Calculated properties

rev-vdW-DF2//r2SCAN+rVV10 predicts that the reaction 1/2 N2(g) → N(surface) on rearranged bare C54-TiSi2(001) carrying 5.1 adsorbed N per nm² (1.57 nm² slab cell) (remark: not checked against measurements; a rebuilt layer, which a real surface needn't reach) has an avg. reaction energy, zero to current coverage of -1.54 eV and an interval-averaged reaction energy (coverage from 3.8/nm² to the current coverage) of -1.52 eV.
RPBE on r2SCAN geometries gives the point defect In_N in hexagonal NbN (P-6m2, no. 187) (remark: not checked against measurements) an In impurity formation energy, referenced to bulk In and N2 of 11.57 eV.
PBEsol on HSE06 geometries predicts that Si on Hf's site next to interstitial H in HfO2 (Pca21) (charge 0, spin 1/2, about C1 symmetry, nucleus: O with 1 Si at 1.64 Å and 2 Hf at 2.19 to 2.21 Å, 1.64 Å from the atom with the most spin) (remark: this charge is never the stable one; the electron may be partly the host's own) has an isotropic hyperfine interaction with the oxygen-17 nucleus of -54.0 MHz, an axial component of the ¹⁷O hyperfine tensor, (A∥ − A_iso)/2 of -12.2 MHz and a Voronoi spin population of the atom of 0.075 electrons.
optB86b-vdW on r2SCAN geometries predicts that the point defect Ge_Mo in hexagonal MoP (P-6m2, no. 187) (chemical potentials bounded by the elemental phases or spontaneous vacancy formation, competing compounds not considered) (remark: not checked against measurements) has a solution energy of Ge under Mo-rich conditions, relative to bulk Ge of 3.86 eV and a solution energy of Ge under P-rich conditions, relative to bulk Ge of 2.49 eV.
r2SCAN molecular dynamics gives the recoil ejection of SiH from the surface of Si0.5Ge0.5(100)-(2×1) with one H on each dimer atom, then O added at 3.3 per nm² (15.58 eV kick of the SiH group as a whole away from the surface along its normal, attached through 1 Si-Ge and 2 Si-O bonds, Si 1.36 Å below the topmost atom, 1.22 nm² cell at 0 K, one trajectory) a spin magnetic moment within the atom-centered spheres of the SiH at 5.35 fs into the trajectory of 0.00 μB, a spin magnetic moment within the atom-centered spheres of the SiH at 11.46 fs into the trajectory of 0.00 μB, a spin magnetic moment within the atom-centered spheres of the SiH at 17.97 fs into the trajectory of 0.00 μB, a spin magnetic moment within the atom-centered spheres of the SiH at 26.84 fs into the trajectory of 0.01 μB, a spin magnetic moment within the atom-centered spheres of the SiH at 37.93 fs into the trajectory of 0.01 μB and a spin magnetic moment within the atom-centered spheres of the SiH at 49.78 fs into the trajectory of 0.14 μB.
hybrid DFT (HSE06) predicts that Hf on Al's site next to Zr on Al's site in α-Al2O3 (R-3c) (in its lowest form at each charge) (remark: the supercell may bias an open shell's anisotropy; not checked against measurements) has a ∂E^f/∂ε_biax, (001) plane, tensile ε > 0, q = +1, EF = VBM of -567 meV/% and a strain sensitivity of the charged-state formation energy at the VBM, q = +1, uniaxial tensile stress along [100], signed per unit tensile strain of -199 meV/%.
LAK with a full core hole on r2SCAN geometries predicts that an O atom (neighbours Zn at 1.99 Å (which has 4 O), In at 2.10 Å (5 O), In at 2.20 Å (5 O), In at 2.38 Å (5 O); 3.97 Å from the defect) at an O vacancy (charge +2; the missing O was bonded to 4 In; nearest metals In at 2.2 Å, In at 2.2 Å, In at 2.4 Å, In at 2.4 Å and In at 3.0 Å) in In-Zn-O in the amorphous phase (In:Zn at. ratio 5:1) (broadened by 1 eV, energy scale aligned to the experimental peak of ZnO) (remark: not checked against measurements; a learned potential made the glass) has a X-ray absorption cross-section σ at O K-edge peak 1 of 3 of 1.05 Mb, an O K-edge XAS peak cross-section (peak 2 of 3) of 0.73 Mb and an O K-edge absorption cross section at the 3rd of 3 peaks of 0.48 Mb.
rev-vdW-DF2 with spin-orbit coupling predicts that monolayer HfSSe on monolayer ZrS2, S-Hf-Se from the bottom, in AbC BcA stacking (stacking order: bottom → top, anions: uppercase, in-plane lattices: strained to match) (remark: not checked against measurements) has an E_VBM(Γ) − E_vac (top side) of -5.748 eV, a proportion of the valence-band-edge state localised in layer 1 from the bottom of 0.00 %, a proportion of the valence-band-edge state localised in layer 2 from the bottom of 100 %, a CBM at M vs. vacuum (top surface) of -5.522 eV, a CBM weight on layer 1 from the bottom of 83 % and a CBM weight on layer 2 from the bottom of 17 %.